Simulation summary

r2SCAN run on WAuCuTe₄ [Ama2, no. 40] finished: elastic shear modulus = 13 GPa, elastic modulus = 31 GPa
r2SCAN+U run on VMgO₂(110) [P4/mmm, no. 123] finished: ionization potential = 2.04 eV